Simulation summary

Crystal, System, Functional, Remark, "Length of the Cl–Li bond formed in the reaction, in the product geometry [Å]"
(100) LiF surface, "ligand transfer F* + GaCl3 → Cl* + GaFCl2, which hands Cl to a top Li atom (originally bonded to 5 F), surface unit cell of 1.18 nm²", r2SCAN+rVV10, the product has a lower form, 2.32